Simulation summary

| Crystal | Space group | System | Theory | Remark | Result |
|---|---|---|---|---|---|
| a-In-Ga-O (cation ratio In:Ga = 1:5) | - | O atom (bonded to 1 In and 2 Ga; 3.83 Å from the defect) at interstitial H (charge +1; as a hydroxyl; nearest metals Ga at 2.4 Å, Ga at 2.6 Å, Ga at 2.9 Å, Ga at 2.9 Å and In at 3.1 Å) | DFT-r2SCAN | such values missed their lab check; a learned potential made the glass; includes a lasting rearrangement of the glass | oxygen-17 quadrupolar coupling C_Q 4.11 MHz; η$_{Q}$ 0.10 |
| O out-diffusion at the Pt(111) surface | - | adsorbed oxygen at 10.6 atoms per nm² (5 per cell), only the most loosely bound atom below the surface, moving from its most favorable site between 2.15 and 4.3 Å deep to the most favorable one at most 2.15 Å deep | r²SCAN+rVV10 on rescaled rev-vdW-DF2 geometries | not checked against measurements; the layer reconstructs the surface, and other reconstructions may be lower; a whole plane shifted sideways, so it may depend on the slab's size; metastable, as a structure with a displaced host atom lies lower; the saddle leads to a state with a displaced host atom; not the effective barrier, as the route passes a lower minimum that would trap the atom | E$_{TS}$ − E$_{IS}$ without zero-point energy 0.23 eV |
| CoCp2 adsorbed on Co/Si-terminated CoSi(100) precovered with 3.8 I per nm² | - | 1.56 nm² cell | RPBE//rev-vdW-DF2 | the same calculation in rev-vdW-DF2 missed its lab check on clean surfaces; the search may have missed a lower arrangement of the layer | adsorption energy (negative values indicate binding) -0.50 eV; weakening of adsorption relative to the clean surface (positive if weaker) -0.22 eV |
| amorphous In-Ga oxide (In:Ga = 3:1) | - | In atom (bonded to 6 O; 3.30 Å from the defect) at interstitial H (charge -1; as a hydroxyl; nearest metals Ga at 2.3 Å, In at 2.7 Å, In at 2.8 Å, In at 2.9 Å and In at 3.1 Å) | DFT-r2SCAN | such values missed their lab check, which had only other elements; a learned potential made the glass; metals trap two of the electrons, and in HSE06 such forms are almost never as stable as charge +1; includes a lasting rearrangement of the glass | nuclear quadrupole interaction constant C_Q(¹¹⁵In) 233 MHz; η$_{Q}$ 0.83 |
| reconstructed α-cristobalite SiO$_{2}$(101) bearing NH$_{2}$, after substitution of 4.9 NH$_{2}$/nm² by F | - | reaction NH2(surface) + HF(g) → F(surface) + NH3(g), periodic surface cell, 1.63 nm² in area | rev-vdW-DF2//r²SCAN+rVV10 | not checked against measurements; a rebuilt layer, which a real surface needn't reach; the surface is metastable, as it has a lower form | ΔE$_{r}$ averaged over coverage from 0 to this value -0.72 eV; mean reaction energy between 3.7 nm⁻² and this coverage -0.61 eV |
| H-terminated Si(100)-(2×1) (one H per dimer atom) | - | band of the skeletal bend at C bonded to two C and O (mixed with the rock of CH3 bonded to C; C-C stretch of CH bonded to two C; the highest in wavenumber of 4 such; 2 modes per cell) at the reacting site after the step Si-H* + Ir(acac)3 → Si-Ir(acac)2* + Hacac, computational cell 1.2 nm² in area | DFT-PBEsol | the product may have lower forms | intensity-weighted band center in the harmonic approximation 915 1/cm |
| an N dangling bond (backed by two Si) near the interface of Si3N4 on the polar faces of Al0.25Ga0.75N | - | 2.7 Å into the amorphous Si3N4 from interface 1, the metal face, (0001), of Al0.25Ga0.75N against Si3N4, total charge +1, reaction: among the atoms of N-H + H on an anion, a step that breaks Al-H, N-H and N-H and forms H-H and N-H | HISS | one path at one site in one model; a more direct path may be much lower; not checked against measurements | forward energy barrier 2.65 eV; reverse activation energy 2.56 eV |
| (0001)-cut slab of B4 (wurtzite, P63mc) ZnO with 7 cationic layers and vacuum on both sides | - | 2×2 cell, with 2 × (OH⁻ added on the positive face and H⁺ added on the negative face), doped with 1 Ga for Zn and 1 N for O per 36 Å² cell, dopants in the outermost cation layer at the polarization's negative face | r²SCAN+rVV10 | not checked against measurements | average change in bond vectors upon doping, cation layer 1 counted from the polarization-positive face 0.00 Å; average change in bond vectors upon doping, cation layer 2 counted from the polarization-positive face 0.01 Å; average change in bond vectors upon doping, cation layer 3 counted from the polarization-positive face 0.00 Å; average change in bond vectors upon doping, cation layer 4 counted from the polarization-positive face 0.01 Å; average change in bond vectors upon doping, cation layer 5 counted from the polarization-positive face 0.01 Å; average change in bond vectors upon doping, cation layer 6 counted from the polarization-positive face 0.03 Å |
| gaseous Mn(CO)(CNMe) | - | name: carbonyl(methyl isocyanide)manganese | ωB97M-V//ωB97X-D3(BJ) | not checked against measurements; a ground state's spin is unsure; spin-contaminated | adiabatic electron affinity (AEA) 0.85 eV |
| C | Fd$\bar{3}$m | carbon self-interstitial (C$_\text{i}$), M$_{tot}$ = 1 μ_B at q = +1, M$_{tot}$ = 0 μ_B at q = 0 | HISS | the spin is unsure; may be a broken-symmetry spin state | generalised configuration coordinate offset ΔQ between the +1 and 0 charge states 0.53 amu^½ Å; largest atomic displacement between the +1 and 0 charge states 0.05 Å |
| O vacancy in the near-interface region of SiO$_{2}$ on polar-face GaN | - | 1.1 Å into the amorphous SiO2 from interface 2, the N face, (000-1), of GaN against SiO2, total charge 0, reaction: Si-Si + HF → Si-F + H-Si | HISS | one path at one site in one model; not checked against measurements | reaction energy, ΔE 0.01 eV |
| aqueous reaction S(O)2(OH)(OOH) + H16OSi10 (SMILES O[SiH]1[SiH]2[SiH2][SiH]3[SiH2][SiH]([SiH2]2)[SiH2][SiH]1[SiH2]3) → H2SO4 + H16O2Si10 (SMILES O[SiH]1O[SiH]2[SiH2][SiH]3[SiH2][SiH]([SiH2]2)[SiH2][SiH]1[SiH2]3) | - | non-ionized species at 1 mol·L⁻¹ in pure water, solvent not modeled explicitly | ωB97M-V/SMD//B3LYP-D4 | checked against only a few measurements | Δ$_{r}$G(25 °C) -521.5 kJ mol⁻¹; electronic energy difference ΔE$_{el}$ (products minus reactants) -527.3 kJ mol⁻¹ |
| a-InGaZnO (In:Ga:Zn = 2:1:3) | - | O atom (of a hydroxyl; neighbours Ga at 1.88 Å (which has 3 O), Ga at 1.96 Å (5 O); H at 0.987 Å; 0.99 Å from the defect) at interstitial H (charge -1; as a hydroxyl; nearest metals Zn at 2.4 Å, Ga at 2.5 Å, Ga at 2.5 Å, Ga at 2.6 Å and Zn at 3.3 Å) | HSE06 on r²SCAN geometries | such values missed their lab check; a learned potential made the glass; metals trap two of the electrons, and in HSE06 such forms are almost never as stable as charge +1; includes a lasting rearrangement of the glass | oxygen-17 quadrupolar coupling C_Q 7.04 MHz; η$_{Q}$ 0.47 |
| bare AlN(10-10) | - | C atom (bonded to O and Co, and to N of the surface) of intact adsorbed CoCp(CO)2, coverage 1.08 per nm² | HSE06 ΔSCF on r²SCAN+rVV10 geometries | not checked against measurements; less sure, as electrons probably drifted into a level that the hole pulls down | core-level C 1s binding-energy shift (relative to C bonded to O and Co in gaseous CoCp(CO)2) -0.84 eV |
| reaction Mo(N(CH3)2)4* → Mo(CH3NCH2)(N(CH3)2)3* + H* on Si-terminated tetragonal MoSi2(112) precovered with 4.8 I per nm² | - | slab area 1.65 × 10⁻¹⁴ cm² per cell | r²SCAN+rVV10//rev-vdW-DF2 | the same calculation in rev-vdW-DF2 missed its lab check on clean surfaces' barriers; includes a transfer of charge that depends on the cell, and is probably overstated; the layer rearranges into a higher form than its reference, and a lower one may exist | reaction barrier measured from the adsorbed reactant 1.41 eV |
| a-InGaZnO (In:Ga:Zn = 1:3:6) | - | Zn atom (neighbours O at 1.89, 1.95 and 2.02 Å; H at 1.71 Å; nearest metal Zn at 2.86 Å; 1.71 Å from the defect) at interstitial H (charge -1; as H on metal; nearest metals Zn at 1.7 Å, Zn at 1.8 Å, Zn at 1.9 Å, Zn at 2.4 Å and Ga at 3.1 Å) | DFT-r2SCAN | not checked against measurements; a learned potential made the glass; usually not the lowest form at this charge; includes a lasting rearrangement of the glass; without the cell's charged background, about 0.2 eV higher per unit of positive charge; with the core hole its sign may differ | initial-state ΔBE(Zn 1s) vs. the Zn mean in the defect-free film 0.59 eV; defect-induced initial-state shift in the Zn 1s binding energy of the same atom 0.24 eV |